{"compound": "Al3 N1 P2", "space_group": "P3m1", "system": "V_N^{0} defect (4-fold site), pure-element reservoirs, 36-atom supercell", "method": "MS0", "formation energy [eV]": 3.22}
{"compound": "NaTl2BiI6", "space_group": "R3", "system": "Br substituting for I (site 1 of 2), 1 in 18", "method": "HSE06", "calculated largest Eg near the Fermi energy [eV]": 3.095, "calculated HOMO-LUMO energy gap ΔEHL [eV]": 3.095}
{"compound": "Al7P2As3Sb2", "space_group": "R3m", "method": "r²SCAN", "calculated largest Eg near the Fermi energy [eV]": 0.634, "calculated HOMO-LUMO energy gap ΔEHL [eV]": 0.634}
{"compound": "Ag1 Cu1 S6", "space_group": "P-1", "system": "Ag_Cu^{0} defect, supercell size: 32 atoms", "method": "r²SCAN", "electronic density of states near the Fermi level (within about 0.4 eV) [states/eV per atom]": 0.283}
{"compound": "Au3 Ba2 Ga4 In1", "space_group": "P-4m2", "system": "V_Ba^{0} defect, supercell size: 30 atoms", "method": "r²SCAN", "mean outward relaxation of the nearest neighbours around the defect [angstrom]": -0.056, "greatest distance moved by any host atom [angstrom]": 0.172}
{"compound": "C6 Ti5 Zr1", "space_group": "P-3m1", "system": "vanadium on the titanium site (site 1 of 3), 20% V doping", "method": "r²SCAN", "length of lattice vector a [angstrom]": 3.089, "unit-cell parameter c [angstrom]": 15.10, "⟨d⟩ from the doped site to its 6 NNs [angstrom]": 2.125, "relative variation of the volume per atom [%]": -2.210}
{"compound": "Au1 La1 O1", "space_group": "P4/nmm", "method": "HSE06", "calculated min. direct gap [eV]": 0.775}
{"compound": "MgAgCl3", "space_group": "R-3", "system": "neutral Ag vacancy, 40-atom cell", "method": "RS-DDH", "remark": "doubtful: the run may have ended in a false, metastable or unconverged electronic or spin state", "calculated largest Eg near the Fermi energy [eV]": 4.710, "calculated HOMO-LUMO energy gap ΔEHL [eV]": 0.000, "maximum site-projected spin moment [Bohr magnetons]": 0.238}
{"compound": "Pd3 Se1(100) slab", "space_group": "Cmcm", "system": "3.8-Å-thick slab", "method": "HSE06", "calculated bandgap [eV]": 0.00}
{"compound": "benitoite-type BaSi4O9", "system": "Ir_Si defect (4-fold site), substituted fraction x = 1/8", "method": "Hartree-Fock", "net magnetic moment of the simulation cell (spin only) [Bohr magnetons]": 1, "maximum site-projected spin moment [Bohr magnetons]": 0.749}
{"compound": "LaCu2GaGe", "space_group": "I4mm", "system": "neutral Ga-on-La antisite, 25-atom cell", "method": "PBEsol", "electronic density of states near the Fermi level (within about 0.4 eV) [states/eV per atom]": 0.403}
{"compound": "Cu7 Rh1", "space_group": "Fm-3m", "system": "N_i^{0} defect, in the rhodium-rich limit, using a cell of 32 atoms", "method": "HSE06", "remark": "doubtful: it includes the strain energy of another functional's geometry", "formation energy [eV]": 1.97}